formula & symmetry & system & functional & result \\
\hline
Zn$_2$MgCd$_3$Se$_5$Te & Cm & +0.75% shear strain between [100] and [010] & HSE06 hybrid DFT & calculated E$_{gap}$ 1.86 eV \\
Al$_4$N$_2$AsSb & P3m1 & - & DFT-LDA & density of states N(E) averaged over approximately E$_F$ ± 0.2 eV 0.215 states/eV per atom \\